Calculated properties

With r2SCAN+rVV10, we obtain for tetragonal MoFeRh$_{14}$ in P4/mmm (remark: doubtful) a density of states within about 0.4 eV of the Fermi level of 1.090 states/eV per atom, a spin polarisation near the Fermi level of 1.84 % and a largest spin moment on one atom of 3.415 μB. Calculations on hexagonal Zr$_5$Sn$_3$C in P6$_3$/mcm with r2SCAN+rVV10+SOC yield a density of states within about 0.4 eV of the Fermi level of 0.520 states/eV per atom.